First-principles data

When B replacing Si at the coincidence heterointerface of the tetragonal polymorph of WSi2, (110) face, and the N-terminated (111) face of TiN (1 solute per 0.71 nm², 4:9 surface unit cell match, twist angle 0.2°, TiN strain 1.2% and 0.4%) is calculated with RPBE (remark: not checked against measurements; an idealized interface, with no sites tried inside the TiN), the segregation energy from a substitutional site in bulk WSi2 (negative if bound) (most stable site) is -1.47 eV.